DFT results

Crystal  Symmetry  System  Functional  Magnetic moment per atom [Bohr magnetons per atom]
tetragonal TiVO₄ (110) surface  I4₁md, no. 109  11.4 Å film  r2SCAN  0.17